Computed values

Cu10Al7 (space group C2/m) by r²SCAN → states at the Fermi level per eV per atom of its element (Cu 3d) 0.066, states at the Fermi level per eV per atom of its element (Al 3p) 0.26
Y₆CrBi₂ (space group P6̄2m, No. 189) by r2SCAN+rVV10 → mean Bader charge (Y) 1.18 e, mean Bader charge (Cr) -2.85 e, mean Bader charge (Bi) -2.11 e
C₆H₄Br₅Mo₂S₄ (space group R3̄, No. 148) by r2SCAN+rVV10 → mean Bader basin volume (Mo) 13.7 Å³, mean Bader basin volume (C) 11.5 Å³, mean Bader basin volume (H) 6.1 Å³, mean Bader basin volume (S) 25.0 Å³, mean Bader basin volume (Br) 34.6 Å³
Fe3Rh12Al (space group P4/mmm) by r²SCAN → field gradient Vzz (Al) -0.07 ×10²¹ V/m², field gradient's asymmetry (Al) 0.00, quadrupole coupling size (Al) 0.253 MHz, highest NQR line (Al) 0.076 MHz
tetragonal Ru2Si3 (space group P-4c2) by r²SCAN → density 6.92 g/cm³; vs lab value: density 6.96 g/cm³ (tetragonal, 300 K)
AgPdF₆ (space group P1̄, No. 2) by r²SCAN → elastic constant (C24) -10.7 GPa, elastic constant (C25) -7.4 GPa, elastic constant (C26) -7.4 GPa, elastic constant (C34) 1.5 GPa, elastic constant (C35) -8.1 GPa, elastic constant (C36) -2.4 GPa
CaLa₂Al₉ (space group R3̄m, No. 166) by r²SCAN → field gradient Vzz (Ca) 0.67 ×10²¹ V/m², field gradient's asymmetry (Ca) 0.00, quadrupole coupling size (Ca) 0.665 MHz, highest NQR line (Ca) 0.143 MHz, field gradient Vzz (La) 0.09 ×10²¹ V/m², field gradient's asymmetry (La) 0.00
YTh2B6C3 (space group P6/mmm) by r²SCAN → states at Fermi level with spin-orbit coupling 0.23 per eV per atom
C₄₉H₂₆ (space group P1, No. 1) by r2SCAN+rVV10 → energy above hull 345 meV/atom, cohesive energy 5.61 eV/atom, density 1.38 g/cm³
SrAu5Al2 (space group Immm) by r²SCAN → mean Bader basin volume (Sr) 18.8 Å³, mean Bader basin volume (Au) 25.8 Å³, mean Bader basin volume (Al) 7.4 Å³
ScMg₂Ag (space group Cmcm, No. 63) by r²SCAN → states at the Fermi level 0.67 per eV per atom
ZrCo₆Si₄ (space group P6̄m2, No. 187) by r²SCAN → calculated band gap 0.00 eV
Ba₂Sr₂In₂N (space group I4₁/amd, No. 141) by r²SCAN → volume 32.2 Å³/atom
Rb₂SmHoTe₄ (space group P2/m, No. 10) by r2SCAN+rVV10 → electron density of states mass 1.1 m_e, effective density of conduction states at 300 K 2.7e+19 per cm³, distance to the next conduction band 0.02 eV, hole mass 0.52 m_e, hole density of states mass 1.0 m_e, effective density of valence states at 300 K 2.7e+19 per cm³
BaCuP2 (space group Cmcm) by r²SCAN → volume 20.5 Å³/atom
Cu₇Zn₂Ga₂ (space group Imm2, No. 44) by r²SCAN → energy of formation -0.04 eV/atom
RbRa₂Ni₂F₉ (space group R3m, No. 160) by r2SCAN+U → calculated band gap 5.23 eV
Co₂RhIr (space group I4̄m2, No. 119) by r²SCAN → volume 12.6 Å³/atom
RbScSnBr₆ (space group P312, No. 149) by r2SCAN+rVV10 → shear modulus 3.7 GPa, Young's modulus 10.1 GPa, Poisson ratio 0.38, density 3.68 g/cm³, hydrostatic bulk modulus 11.3 GPa, universal anisotropy index 6.8
Sr₂BiCu₃O₆ (space group P4/mmm, No. 123) by r²SCAN → electron mass (in the ab plane) 0.70 m_e, electron mass (along c) 9.9 m_e
NaAs₄O₆At (space group P6/mmm, No. 191) by r2SCAN+rVV10 → electron density of states mass 0.44 m_e, effective density of conduction states at 300 K 7.4e+18 per cm³, distance to the next conduction band 0.07 eV, hole mass 0.83 m_e, hole density of states mass 1.9 m_e, effective density of valence states at 300 K 6.8e+19 per cm³
K₂NaMnF₆ (space group I4/mmm, No. 139) by r2SCAN+U → hole mass (in the ab plane) 16 m_e, hole mass (along c) 6.3 m_e
NbVCo (space group Amm2, No. 38) by r²SCAN → log moment slope with log volume 2.74, hydrostatic bulk modulus 194 GPa
EuCu2Sn2 (space group C2/m), 151Eu Mössbauer spectrum by r²SCAN → isomer shift against EuF3 (Eu) -10.0 mm/s, quadrupole coupling (Eu) 7.21 mm/s, field gradient Vzz (Eu) 5.73 ×10²¹ V/m², field gradient's asymmetry (Eu) 0.87
La₃Mg₂ (space group I4/mmm, No. 139) by r²SCAN → nearest neighbours (La–Mg) 3.43 Å
Cu6ZrWS8 (space group F-43m) by r²SCAN → electron density of states mass 4.9 m_e, effective density of conduction states at 300 K 2.7e+20 per cm³, distance to the next conduction band 0.22 eV, hole mass 0.98 m_e, hole density of states mass 2.2 m_e, effective density of valence states at 300 K 8.2e+19 per cm³
VCl₃·6H₂O (space group P2₁/c, No. 14) by r2SCAN+U+rVV10 shifted to the HSE06 gap → refractive index at long wavelengths 1.60, electronic permittivity 2.57, refractive index at 589 nm 1.62, birefringence at long wavelengths 0.078, birefringence at 589 nm 0.084, Abbe number 47
YbAuSi (space group Imm2) by r²SCAN → wavelength (dip in reflectance) 460 nm, reflectance (dip in reflectance) 42 %
Cs₂RbSb₂Br₉ (space group P3̄m1, No. 164) by r2SCAN+rVV10 → volume 36.3 Å³/atom
La₃Bi₃O₁₁ (space group Pn3̄, No. 201) by r²SCAN → states at Fermi level with spin-orbit coupling 0.23 per eV per atom
TaVO4 (space group P2/c) by r2SCAN+U → mean Bader charge (Ta) 3.02 e, mean Bader charge (V) 2.01 e, mean Bader charge (O) -1.26 e
LuFe₄Ge₂ (space group Pnnm, No. 58) by r²SCAN → energy of formation -0.28 eV/atom